NiSc2O [R3m] | DFT-PBEsol | softest optical mode frequency at q = 0 (negative if unstable): 141.3 cm⁻¹
platinous sulfide (PtS) [P42/mmc], -2.4% (110) biaxial strain | DFT-PBEsol | softest optical mode frequency at q = 0 (negative if unstable): 104.5 cm⁻¹
YHOSe [P21/m], -3% (001) biaxial strain | DFT-r2SCAN | softest optical mode frequency at q = 0 (negative if unstable): 95.01 cm⁻¹
FrBe2BO3F2 [R32] | DFT-r2SCAN | softest optical mode frequency at q = 0 (negative if unstable): 62.89 cm⁻¹ | mean clamped-ion dielectric constant: 2.309 | mean long-wavelength refractive index: 1.520 | birefringence Δn (n_e − n_o): -0.056
Ba2LaTaO6 [R-3], +1.2% (10-10) biaxial strain | DFT-PBEsol | softest optical mode frequency at q = 0 (negative if unstable): 65.98 cm⁻¹
cristobalite-type AlPO4 [I-4], +2.25% uniaxial strain along [100] | DFT-PBEsol | softest optical mode frequency at q = 0 (negative if unstable): 99.75 cm⁻¹
WRuCu2 [Amm2] | PET-OMat-S (machine-learned potential) | softest optical mode frequency at q = 0 (negative if unstable): 86.14 cm⁻¹
Rb2PdSe2 [Immm], on the lattice of Cs2PdSe2 | DFT-PBEsol | softest optical mode frequency at q = 0 (negative if unstable): 42.89 cm⁻¹
monoclinic silicon monoarsenide, at a pressure of 3 GPa | HSE06+D3(BJ) | softest optical mode frequency at q = 0 (negative if unstable): 69.43 cm⁻¹
BeLiVO4 [I-4] | DFT-r2SCAN | softest optical mode frequency at q = 0 (negative if unstable): 227.9 cm⁻¹ | mean clamped-ion dielectric constant: 3.352 | mean long-wavelength refractive index: 1.831 | birefringence Δn (n_e − n_o): -0.013
MgY2ScO [P4/mmm] | DFT-PBEsol | softest optical mode frequency at q = 0 (negative if unstable): 116.8 cm⁻¹
Ag2ZnSiSSe3 [Cm], -2.4% (100) biaxial strain | PET-OMAD-S (machine-learned potential) | softest optical mode frequency at q = 0 (negative if unstable): 39.61 cm⁻¹